| Formula | Space group | Functional | Result |
|---|---|---|---|
| FeCo2Pt3 | Cmmm | r²SCAN + spin-orbit coupling | orbital moments (spins along c, Fe) 0.071 μB; orbital moments (spins along a, Fe) 0.076 μB |
| WMnNi6 | P4/mmm | r²SCAN + spin-orbit coupling | orbital moments (spins along c, Mn) 0.019 μB; orbital moments (spins along a, Mn) 0.017 μB |
| trigonal Sr3MnSn2O9 | #164 | r²SCAN + spin-orbit coupling | orbital moments (spins along [0.05 0.10 1], Mn) -0.019 μB; orbital moments (spins along a, Mn) -0.018 μB |
| HfCoCuGa | F-43m | r²SCAN + spin-orbit coupling | orbital moments (spins along [1 −1 1], Hf) 0.003 μB; orbital moments (spins along [110], Hf) 0.003 μB |
| tetragonal CoRu4Al5 | #123 | r²SCAN + spin-orbit coupling | orbital moments (spins along a, Co) 0.037 μB; orbital moments (spins along c, Co) 0.040 μB |
| tetragonal Sc2MnIn | #123 | r²SCAN + spin-orbit coupling | orbital moments (spins along c, Mn) 0.010 μB; orbital moments (spins along a, Mn) 0.011 μB; orbital moments (spins along a, In) -0.004 μB |
| tetragonal FePt2Cu | #139 | r²SCAN + spin-orbit coupling | orbital moments (spins along c, Fe) 0.080 μB; orbital moments (spins along c, Pt) 0.065 μB; orbital moments (spins along c, Cu) -0.002 μB; orbital moments (spins along [110], Fe) 0.070 μB; orbital moments (spins along [110], Pt) 0.073 μB; orbital moments (spins along [110], Cu) -0.002 μB |
| CrNi15Sn4 | P4/mmm | r²SCAN + spin-orbit coupling | orbital moments (spins along c, Cr) -0.001 μB; orbital moments (spins along a, Cr) 0.004 μB |
| hexagonal MnAuGa | #187 | r²SCAN + spin-orbit coupling | orbital moments (spins along c, Mn) 0.013 μB; orbital moments (spins along c, Au) 0.021 μB; orbital moments (spins along c, Ga) -0.007 μB; orbital moments (spins along a, Mn) -0.001 μB; orbital moments (spins along a, Au) 0.020 μB; orbital moments (spins along a, Ga) -0.004 μB |
| orthorhombic Nb2MnB2 | #71 | r²SCAN + spin-orbit coupling | orbital moments (spins along b, Mn) 0.020 μB; orbital moments (spins along c, Mn) 0.008 μB |
| monoclinic LiAc2RuO6 | #12 | r²SCAN + spin-orbit coupling | orbital moments (spins along [0.14 1 0.59], Ru) -0.006 μB; orbital moments (spins along [1 −0.28 0.99], Ru) -0.003 μB |
| monoclinic FeBAs2O6 | #15 | r²SCAN + spin-orbit coupling | orbital moments (spins along [0.13 0 1], Fe) 0.018 μB; orbital moments (spins along b, Fe) 0.018 μB |
| monoclinic Na3LiNiRuO6 | #5 | r²SCAN + spin-orbit coupling | orbital moments (spins along [0.54 0 1], Ni) 0.051 μB; orbital moments (spins along [0.54 0 1], Ru) -0.014 μB; orbital moments (spins along b, Ru) -0.007 μB |
| orthorhombic MgFeIn4 | #51 | r²SCAN + spin-orbit coupling | orbital moments (spins along a, Fe) 0.067 μB |
| tetragonal Hf3FeRu2 | #123 | r²SCAN + spin-orbit coupling | orbital moments (spins along c, Ru) -0.003 μB; orbital moments (spins along a, Fe) 0.014 μB; orbital moments (spins along a, Ru) -0.001 μB |
| tetragonal VFeRh2 | #139 | r²SCAN + spin-orbit coupling | orbital moments (spins along c, Fe) 0.055 μB; orbital moments (spins along a, Fe) 0.050 μB |
| monoclinic Ni6Rh2Zn | #12 | r²SCAN + spin-orbit coupling | orbital moments (spins along [−0.04 0 1], Rh) 0.050 μB; orbital moments (spins along [1 0 0.38], Rh) 0.052 μB |
| tetragonal FeNi4Cu3 | #139 | r²SCAN + spin-orbit coupling | orbital moments (spins along c, Fe) 0.044 μB; orbital moments (spins along a, Fe) 0.055 μB |
| FePt5As | P4/mmm | r²SCAN + spin-orbit coupling | orbital moments (spins along b, Fe) 0.044 μB; orbital moments (spins along c, Fe) 0.031 μB |
| monoclinic Mn2RhS4 | #12 | r²SCAN + spin-orbit coupling | orbital moments (spins along b, Mn) 0.004 μB; orbital moments (spins along [0.59 0 1], Mn) 0.006 μB |
| tetragonal FeRhGe | #129 | r²SCAN + spin-orbit coupling | orbital moments (spins along c, Fe) 0.050 μB; orbital moments (spins along a, Fe) 0.048 μB; orbital moments (spins along a, Rh) 0.014 μB |
| orthorhombic Pd14PtAg | #38 | r²SCAN + spin-orbit coupling | orbital moments (spins along a, Pt) 0.179 μB |
| tetragonal ScHfFeRu | #99 | r²SCAN + spin-orbit coupling | orbital moments (spins along c, Sc) 0.004 μB; orbital moments (spins along c, Hf) -0.023 μB; orbital moments (spins along a, Sc) -0.007 μB; orbital moments (spins along a, Hf) -0.026 μB |
| hexagonal iron(III) iodate (Fe(IO3)3) | #173 | r²SCAN + spin-orbit coupling | orbital moments (spins along c, Fe) 0.016 μB; orbital moments (spins along a, Fe) 0.016 μB |
| tetragonal MnPdAu2 | #123 | r²SCAN + spin-orbit coupling | orbital moments (spins along c, Mn) 0.007 μB; orbital moments (spins along a, Mn) 0.009 μB; orbital moments (spins along a, Pd) 0.002 μB |
| TlMgVCl6 | C2/c | r²SCAN + spin-orbit coupling | orbital moments (spins along [1 0 −4], V) -0.036 μB |
| rhombohedral Co6NiPt12 | #148 | r²SCAN + spin-orbit coupling | orbital moments (spins along c, Co) 0.048 μB; orbital moments (spins along c, Ni) 0.027 μB; orbital moments (spins along a, Co) 0.066 μB |
| tetragonal MnPd9Cu2 | #123 | r²SCAN + spin-orbit coupling | orbital moments (spins along c, Mn) 0.013 μB; orbital moments (spins along a, Mn) 0.015 μB |
| TlPbCrCl6 | P312 | r²SCAN + spin-orbit coupling | orbital moments (spins along [0 0.09 1], Cr) -0.021 μB; orbital moments (spins along [0 1 −0.11], Cr) -0.021 μB |
| tetragonal MnCuZn4 | #123 | r²SCAN + spin-orbit coupling | orbital moments (spins along c, Mn) 0.008 μB; orbital moments (spins along a, Mn) 0.008 μB |
| tetragonal Ca2FeO3Br | #129 | r²SCAN + spin-orbit coupling | orbital moments (spins along c, Fe) 0.016 μB; orbital moments (spins along [110], Fe) 0.016 μB |
| tetragonal V3Cr2Rh | #123 | r²SCAN + spin-orbit coupling | orbital moments (spins along c, Cr) -0.005 μB; orbital moments (spins along a, Cr) -0.004 μB |